Simulation summary

According to optB88-vdW//r²SCAN+rVV10, Mo(CO)6 adsorbed on a full inhibitor layer of butanoic acid (bound by nPrCOOH + OH* → C4H7O2* + H2O; 4.5 per nm²) on a-Al2O3 with an OH site density of 7.2 sites/nm² (slab cell with a surface area of 1.11 nm²) (remark: not checked against measurements; one patch of a glass that a learned potential made; the slab has a lower form) has a molecular adsorption energy (negative if bound) of -0.64 eV.
According to r²SCAN+rVV10, hexamethyldisilazane adsorbed on a-Si3N4 with 4.3 NH2/nm² and 4.3 NH/nm² (slab cell with a surface area of 1.16 nm²) (remark: not checked against measurements; one patch of a glass that a learned potential made; the slab has a lower form) has a molecular adsorption energy (negative if bound) of -0.81 eV.
At the ωB97M-V//r²SCAN+rVV10 level, GeH4 adsorbed on amorphous SiO2 dried to 1.4 free OH per nm², with strained Si atoms exposed (slab cell with a surface area of 1.45 nm²) (remark: not checked against measurements; one patch of a glass that a learned potential made; the slab has a lower form) shows a molecular adsorption energy (negative if bound) of -0.35 eV.
According to rev-vdW-DF2//r²SCAN+rVV10, HfI4 adsorbed on a full inhibitor layer of acetylacetone (enol) (bound by Hacac → C5H7O2* + ½ H2; 2.5 per nm²) on bare Ru(0001) (1.57 nm² cell) (remark: not checked against measurements) has a molecular adsorption energy (negative if bound) of -0.66 eV.
According to r²SCAN+rVV10, HfCl4 adsorbed on a full inhibitor layer of butylphosphonic acid (bound by BuPO3H2 → PC4H10O3* + ½ H2; 5.4 per nm²) on clean W(110) (slab cell with a surface area of 1.48 nm²) (remark: not checked against measurements; the reference layer relaxed to a lower form) has a molecular adsorption energy (negative if bound) of -0.45 eV.
At the rev-vdW-DF2//r²SCAN+rVV10 level, RuO4 adsorbed on a full inhibitor layer of trichloro(propyl)silane (bound by Si(nPr)Cl3 → SiC3H7Cl2* + Cl*; 2.0 per nm²), less one molecule per cell, on clean Cu(111) (slab cell with a surface area of 1.48 nm²) (remark: not checked against measurements) shows a molecular adsorption energy (negative if bound) of -2.57 eV.
According to rev-vdW-DF2//r²SCAN+rVV10, (cyclopentadienyl)tris(dimethylamido)hafnium adsorbed on a full inhibitor layer of trichloro(propyl)silane (bound by Si(nPr)Cl3 + H* → SiC3H7Cl2* + HCl; 2.5 per nm²) on amorphous HfO2 with 6.7 OH per nm² (1.19 nm² cell) (remark: not checked against measurements; one patch of a glass that a learned potential made) has a molecular adsorption energy (negative if bound) of -0.73 eV.